Computed values

Q: What does r2SCAN give for Co segregated to the coincidence interface between Ru(0001) and Ta-terminated TaN(0001) in the WC structure (most stable site, one solute atom per 1.01 nm², matched at 16:13 surface cells, rotated by 13.9°, TaN strained by 2.2% and 2.2%) (remark: an idealized interface, with no sites tried inside the TaN)?
A: The distance from the Co solute to the nearest Ta atom is 2.47 Å, the distance from the Co solute to the nearest Ru atom is 2.48 Å, the Q_Bader(Co solute) is -0.06 e, the μ_Hirshfeld(Co solute) is 1.36 μ_B and the atomic volume of the Co solute (Voronoi) is 13.2 Å³.